DFT-r2SCAN predicts that tetragonal La₄S₃Sn (No. 139) has a formation energy of -2.03 eV atom⁻¹.
vdW-DF2 predicts that orthorhombic Be₃Se₄Zn (No. 38) has a volume per atom of 20.0 Å³ per atom.